First-principles data

mBEEF gives a tetragonal RuPtNi₂(110) slab (P4/mmm, No. 123) (11.2 Å thick layer) a work function of 5.15 eV.
DFT (r2SCAN) gives a trigonal GdAl₂Si₂(112̄0) slab (P3̄m1, No. 164) (6.3 Å thick layer) a work function of 4.00 eV.